Simulation summary

According to r2SCAN with HSE06 band edges, a nitrogen substitutional on oxygen in Ba2O8Si2Ti in P4bm (Wyck. 2b, frac. coords. 0.5 0 0.37) has a transition level ε(0/+) measured from the VBM of 1.11 eV, a transition level ε(0/+) measured down from the CBM of 4.74 eV, a transition level ε(−/0) measured from the VBM of 2.15 eV and a transition level ε(−/0) measured down from the CBM of 3.70 eV.
At the r2SCAN meta-GGA level, a (21-34)-oriented surface of AlLu3O6 in R-3 (outermost layer LuO, subsurface LuO2) shows an E_SS − E_V (filled surface states) of 0.74 eV, an unoccupied surface-state depth (E_c − E_ss) of 1.33 eV and a mean in-plane tensile surface stress of 0.3 N/m.